First-principles data

* intermetallic CaNi2PtAl2 [Cmmm, no. 65]: r²SCAN mean distance from Pt to its 8 nearest neighbours 2.623 Å